NaSrAs (space group F-43m), (110) surface, 7.6 Å film | SOGGA | surface formation energy 0.58 J m-2
Y2Ni4AlSi3 (space group P-4m2, No. 115), neutral silicon monovacancy (V_Si) (4-fold site), 30-atom cell | HSE06 | near-Fermi-level density of states (DOS, window half-width ≈ 0.4 eV) 0.494 states/eV per atom
UHg2 (space group P6/mmm, No. 191), (10-10) surface plane, 4.4 Å film | r²SCAN | net magnetic moment μ 1.40 μB per atom
Pt2CuAl (space group I4/mmm), neutral Pt vacancy, 32-atom cell | r²SCAN | near-Fermi-level density of states (DOS, window half-width ≈ 0.4 eV) 0.248 states/eV per atom
SnGeO4 (space group I41md), (100) surface, 9.8 Å film | r2SCAN+D3(BJ) (remark: doubtful: the cell isn't fully relaxed) | valence band maximum below the vacuum level 7.41 eV
Ag2PO4 (space group I4/mmm, No. 139), neutral silver monovacancy (V_Ag), 28-atom cell | mBEEF | near-Fermi-level density of states (DOS, window half-width ≈ 0.4 eV) 0.394 states/eV per atom
VW2TaS8 (space group P3m1, No. 156), neutral vanadium self-interstitial, 36-atom cell | PBEsol+DMFT | maximum dynamically screened moment of a d shell in the paramagnetic state 3.387 μB | maximum equal-time d-shell moment 3.501 μB
PbTi2O5 (space group Pmmn, No. 59), (100) surface plane, 5.6 Å film | HSE06 | theoretical minimum direct band gap 4.071 eV